First-principles data

Calculations on InB3N4 (space group #215) with PET-MAD-S 1.6 (machine-learned potential) yield a Hill shear modulus of 131.2 GPa, a Young's modulus (Voigt–Reuss–Hill average) of 341.6 GPa, a c11 of 466.4 GPa, a c12 of 198.8 GPa, a c44 of 129.5 GPa and a Poisson's ratio (Voigt–Reuss–Hill average) of 0.302.

With MACE-MPA-0 (machine-learned potential), we obtain for Y2GeSiO7 (space group Cm) a Hill shear modulus of 50.30 GPa, a Young's modulus (Voigt–Reuss–Hill average) of 133.3 GPa, a Poisson's ratio (Voigt–Reuss–Hill average) of 0.325, a longitudinal wave velocity of the polycrystalline aggregate of 6.781 km s⁻¹, a transverse sound velocity vt of the polycrystalline aggregate of 3.453 km s⁻¹ and a Debye temperature from elastic constants of 478.3 K.

With SevenNet-l3i5 (machine-learned potential), we obtain for NbSi7C8 (space group #156) a Hill shear modulus of 101.8 GPa, a Young's modulus (Voigt–Reuss–Hill average) of 261.5 GPa, a c11 of 373.1 GPa, a c12 of 139.6 GPa, a c13 of 98.74 GPa and a c33 of 402.4 GPa.

With MEAM (force field), we obtain for Cu (copper) a Hill shear modulus of 51.51 GPa, a Young's modulus (Voigt–Reuss–Hill average) of 137.9 GPa, a c11 of 176.4 GPa, a c12 of 125.3 GPa, a c44 of 82.07 GPa and a Poisson's ratio (Voigt–Reuss–Hill average) of 0.339. In experiments on it, the shear modulus is 45 GPa (approximate), the Young's modulus is 130 GPa (fcc), the C11 is 168.4 GPa (single crystal, 300 K, adiabatic), the C12 is 122 GPa (cubic, single crystal, 298 K, adiabatic), the C44 is 75.7 GPa (fcc) and the Poisson's ratio is 0.35 (fcc).

With SevenNet-0 (machine-learned potential), we obtain for ScInSi2O7 (space group C2/m) a Hill shear modulus of 61.32 GPa, a Young's modulus (Voigt–Reuss–Hill average) of 161.9 GPa, a highest Γ-point phonon frequency of the simulation cell of 1112 cm^-1, an energy per atom referenced to the C2 atomic arrangement of -1.690 meV per atom, a Poisson's ratio (Voigt–Reuss–Hill average) of 0.320 and a longitudinal wave velocity of the polycrystalline aggregate of 7.537 km s⁻¹.

With PET-MAD-S 1.6 (machine-learned potential), we obtain for ordered Sn0.2Ge0.6Si0.2 (space group #160) a Hill shear modulus of 34.21 GPa, a Young's modulus (Voigt–Reuss–Hill average) of 86.49 GPa, a c11 of 109.9 GPa, a c12 of 38.90 GPa, a c13 of 32.04 GPa and a c33 of 124.5 GPa.

Calculations on Ru2PS2Br (space group #4) with PET-MAD-S 1.6 (machine-learned potential) yield a Hill shear modulus of 101.0 GPa and a Young's modulus (Voigt–Reuss–Hill average) of 246.3 GPa.

With MACE-MPA-0+D3(BJ) (machine-learned potential), we obtain for ordered In0.75Al0.25Bi (space group #156) a Hill shear modulus of 9.39 GPa, a Young's modulus (Voigt–Reuss–Hill average) of 26.08 GPa, a c11 of 49.33 GPa, a c12 of 33.88 GPa, a c13 of 30.21 GPa and a c33 of 66.62 GPa.

With MACE-MPA-0 (machine-learned potential), we obtain for ZrNiSi2 (space group P4/mmm) a Hill shear modulus of 60.02 GPa, a Young's modulus (Voigt–Reuss–Hill average) of 160.3 GPa, a c11 of 200.3 GPa, a c12 of 143.3 GPa, a c13 of 129.8 GPa and a c33 of 261.5 GPa.

With rigid-ion Morse (force field), we obtain for Ba2ZrSnO6 (space group #123) a Hill shear modulus of 99.12 GPa, a Young's modulus (Voigt–Reuss–Hill average) of 248.3 GPa, a c11 of 325.1 GPa, a c12 of 88.83 GPa, a c13 of 90.39 GPa and a c33 of 315.1 GPa.

With PBE, we obtain for ilmenite-type magnesium titanium trioxide a Hill shear modulus of 83.92 GPa, a Young's modulus (Voigt–Reuss–Hill average) of 214.4 GPa, a c11 of 311.5 GPa, a c12 of 131.2 GPa and a c13 of 80.22 GPa.

With PET-OMAD-S (machine-learned potential), we obtain for Ge8Se7Te (space group C2/m) a Hill shear modulus of 32.03 GPa, a Young's modulus (Voigt–Reuss–Hill average) of 81.80 GPa, a Poisson's ratio (Voigt–Reuss–Hill average) of 0.277, a longitudinal wave velocity of the polycrystalline aggregate of 4.177 km s⁻¹, a transverse sound velocity vt of the polycrystalline aggregate of 2.320 km s⁻¹ and a Debye temperature from elastic constants of 274.6 K.

Calculations on elemental silicon-II with MACE-MPA-0 (machine-learned potential) yield a Hill shear modulus of 45.42 GPa, a Young's modulus (Voigt–Reuss–Hill average) of 118.4 GPa, a total energy with respect to the diamond structure of 283.5 meV per atom, a Poisson's ratio (Voigt–Reuss–Hill average) of 0.303, a longitudinal wave velocity of the polycrystalline aggregate of 7.236 km s⁻¹ and a transverse sound velocity vt of the polycrystalline aggregate of 3.845 km s⁻¹. In the lab, Si (Fd-3m) shows a shear modulus of 65.97 GPa (298 K, quasi-isotropic), a Poisson's ratio of 0.23 (substrate, approximate), a longitudinal speed of sound of 9 km/s (293 K) and a transverse speed of sound of 5420 m/s (average value). In the lab, Si (diamond, Fd-3m) shows a Young's modulus of 160 GPa.

Calculations on wurtzite gallium monoarsenide (space group #186) with GFN1-xTB (tight binding) yield a Hill shear modulus of 28.91 GPa, a Young's modulus (Voigt–Reuss–Hill average) of 73.67 GPa, a c11 of 96.61 GPa, a c12 of 36.65 GPa, a c13 of 26.47 GPa and a c33 of 117.3 GPa. As measured, GaAs (F-43m) has a shear modulus of 46.6 GPa and a Young's modulus of 116 GPa.

Calculations on defect chalcopyrite cadmium indium selenide (space group #82) with PBEsol yield a Hill shear modulus of 15.48 GPa, a Young's modulus (Voigt–Reuss–Hill average) of 39.43 GPa, a c11 of 39.77 GPa, a c12 of 21.85 GPa and a c13 of 24.05 GPa.

Calculations on Hf2CAl (space group #44) with MACE-MPA-0 (machine-learned potential) yield a Hill shear modulus of 70.92 GPa, a Young's modulus (Voigt–Reuss–Hill average) of 179.9 GPa, a Poisson's ratio (Voigt–Reuss–Hill average) of 0.269, a longitudinal wave velocity of the polycrystalline aggregate of 4.612 km s⁻¹, a transverse sound velocity vt of the polycrystalline aggregate of 2.594 km s⁻¹ and a Debye temperature from elastic constants of 343.9 K.

Calculations on Ti3AlN4 (space group #12) with MACE-MPA-0 (machine-learned potential) yield a Hill shear modulus of 150.3 GPa and a Young's modulus (Voigt–Reuss–Hill average) of 374.2 GPa.

With PET-OMat-S (machine-learned potential), we obtain for La2RuCuSb4 (space group P-4m2) a Hill shear modulus of 19.67 GPa, a Young's modulus (Voigt–Reuss–Hill average) of 53.56 GPa, a c11 of 101.2 GPa, a c12 of 41.91 GPa, a c13 of 52.56 GPa and a c33 of 82.99 GPa.

With PET-OMat-S (machine-learned potential), we obtain for In2GaAuSb4 (space group #160) a Hill shear modulus of 11.59 GPa, a Young's modulus (Voigt–Reuss–Hill average) of 31.80 GPa, a c11 of 61.10 GPa, a c12 of 31.05 GPa, a c13 of 31.09 GPa and a c33 of 63.50 GPa.

With MACE-MPA-0 (machine-learned potential), we obtain for MgCuAl4O8 (space group #216) a Hill shear modulus of 86.12 GPa, a Young's modulus (Voigt–Reuss–Hill average) of 222.8 GPa, a c11 of 251.7 GPa, a c12 of 144.3 GPa and a c44 of 118.2 GPa.

Calculations on ordered InGa0.5Al0.5Se3 (space group #187) with PBEsol (remark: doubtful) yield a Hill shear modulus of 19.35 GPa, a Young's modulus (Voigt–Reuss–Hill average) of 52.80 GPa, a c11 of 86.21 GPa, a c12 of 69.37 GPa, a c13 of 37.42 GPa and a c33 of 122.3 GPa.

With Stillinger-Weber (force field), we obtain for wurtzite cadmium(II) telluride (space group #186) a Hill shear modulus of 19.94 GPa, a Young's modulus (Voigt–Reuss–Hill average) of 51.74 GPa, a c11 of 70.55 GPa, a c12 of 30.32 GPa, a c13 of 26.96 GPa and a c33 of 73.82 GPa. Measurements on CdTe (F-43m) find a shear modulus of 14.2 GPa and a Young's modulus of 36.5 GPa (polycrystal, 298 K, hot-pressed).

With SevenNet-l3i5 (machine-learned potential), we obtain for Pb2SnTiO6 (space group #99) a Hill shear modulus of 47.34 GPa, a Young's modulus (Voigt–Reuss–Hill average) of 122.2 GPa and a ΔE relative to Pmm2 of -5.25 meV per atom.

With PET-OMAD-S (machine-learned potential), we obtain for GeBiTe2 (space group #12) (remark: doubtful: it relaxed to a cell whose proportions differ from the given one's by over 8%) a Hill shear modulus of 16.78 GPa, a Young's modulus (Voigt–Reuss–Hill average) of 45.52 GPa, a highest Γ-point phonon frequency of the simulation cell of 135.0 cm^-1, an energy per atom referenced to the R-3m atomic arrangement of 18.76 meV per atom, a Poisson's ratio (Voigt–Reuss–Hill average) of 0.357 and a longitudinal wave velocity of the polycrystalline aggregate of 3.139 km s⁻¹.

With r2SCAN, we obtain for cubic mercury difluoride a Hill shear modulus of 18.55 GPa, a Young's modulus (Voigt–Reuss–Hill average) of 52.57 GPa, a c11 of 158.8 GPa, a c12 of 79.10 GPa and a c44 of 10.49 GPa.

With PET-OMat-S+D3(BJ) (machine-learned potential), we obtain for Zn6SSe3Te2 (space group #156) a Hill shear modulus of 24.09 GPa, a Young's modulus (Voigt–Reuss–Hill average) of 63.53 GPa, a c11 of 93.62 GPa, a c12 of 46.47 GPa, a c13 of 32.45 GPa and a c33 of 115.0 GPa.

Calculations on Zn2PCl (space group #156) with PBE+D3(BJ) yield a Hill shear modulus of 14.24 GPa, a Young's modulus (Voigt–Reuss–Hill average) of 38.14 GPa, a c11 of 90.75 GPa, a c12 of 57.50 GPa, a c13 of 13.85 GPa and a c33 of 45.72 GPa.

With PET-OMat-S (machine-learned potential), we obtain for InAl3AsSb3 (space group Cm) a Hill shear modulus of 26.07 GPa, a Young's modulus (Voigt–Reuss–Hill average) of 66.43 GPa, a Poisson's ratio (Voigt–Reuss–Hill average) of 0.274, a HV (empirical estimate) of 3.937 GPa, a longitudinal wave velocity of the polycrystalline aggregate of 4.349 km s⁻¹ and a transverse sound velocity vt of the polycrystalline aggregate of 2.426 km s⁻¹.

Calculations on ZrSiSe (zirconium silicon selenide) (space group #129) with PBE (remark: doubtful) yield a Hill shear modulus of 62.15 GPa, a Young's modulus (Voigt–Reuss–Hill average) of 154.5 GPa, a c11 of 201.7 GPa, a c12 of 84.01 GPa, a c13 of 76.68 GPa and a c33 of 96.88 GPa.

Calculations on ordered W0.5Mo0.5Te2 (space group #187) with rev-vdW-DF2 yield a Hill shear modulus of 32.02 GPa, a Young's modulus (Voigt–Reuss–Hill average) of 75.91 GPa, a c11 of 129.6 GPa, a c12 of 28.64 GPa and a c13 of 11.83 GPa.

Calculations on AgInFe4O8 (space group #216) with MACE-MPA-0 (machine-learned potential) (remark: not the ground state) yield a Hill shear modulus of 40.40 GPa, a Young's modulus (Voigt–Reuss–Hill average) of 110.4 GPa, a c11 of 173.6 GPa, a c12 of 119.4 GPa and a c44 of 52.80 GPa.

Calculations on ordered GeS0.25Se0.25Te0.5 (space group #12) with PET-OMAD-S (machine-learned potential) yield a Hill shear modulus of 31.92 GPa, a Young's modulus (Voigt–Reuss–Hill average) of 81.12 GPa, a Poisson's ratio (Voigt–Reuss–Hill average) of 0.271, a longitudinal wave velocity of the polycrystalline aggregate of 4.130 km s⁻¹, a transverse sound velocity vt of the polycrystalline aggregate of 2.317 km s⁻¹ and a Debye temperature from elastic constants of 270.2 K.